DFT results

Calculations on cubic intermetallic WNi4Al [F-43m, #216] with PBEsol (remark: without LO-TO splitting) yield a highest zone-center phonon frequency of 453 cm⁻¹.